According to HSE06@PBE, In2AlBN4 (space group P3m1, No. 156) (periodic 1/1 multilayer) has a computed band gap of 1.65 eV.

At the DFT (PBE) level, cubic BaZrO3 (space group Pm-3m) shows a computed band gap of 3.17 eV. In the lab, it shows a band gap of 5.3 eV (cubic perovskite).

At the HSE06@PBE level, NaLiBi2Te4 (space group Pmma, No. 51) (periodic 2/2 multilayer) (remark: doubtful: differences from other cells or methods may come from unequal k-meshes, smearings or other settings) shows a computed band gap of 0.75 eV.

According to DFT (r2SCAN), a sheet of SnSe2 has a computed band gap of 1.05 eV.